r2SCAN run on orthorhombic MgHg3CdSe5 [#44] finished: formation energy from the elements = -0.58 eV per atom
HSE06 run on tetragonal Ir2ScHf [#123] finished: calculated VBM–CBM gap = 0.00 eV
rev-vdW-DF2 run on monoclinic Bi2Sb2STe5 [#10], +1% isotropic strain within the (001) plane finished: E_strained − E_unstrained = 1.295 meV/atom, average in-plane stress (σ_xx + σ_yy)/2 (tensile > 0) = 0.609 GPa
PBEsol run on monoclinic SnCuLiTe3 [#11] finished: formation energy from the elements = -0.31 eV per atom